{"formula": "underdense amorphous InGaZnO4 of density 5.53 g/cm³", "case": "Zn atom (bonded to 4 O; 2.90 Å from the defect) at an O vacancy (charge +2; the missing O was bonded to 1 In and 2 Ga; nearest metals In at 2.3 Å, Ga at 2.5 Å, Zn at 2.9 Å, Ga at 3.1 Å and Ga at 3.5 Å)", "xc": "r2SCAN", "remark": "not checked against measurements; a learned potential made the glass; without the cell's charged background, about 0.2 eV higher per unit of positive charge; with the core hole its sign may differ", "initial-state Zn 1s binding-energy shift (relative to its element's mean in the defect-free film) [eV]": -0.30, "initial-state Zn 1s binding-energy shift (relative to the same atom without the defect) [eV]": -0.23}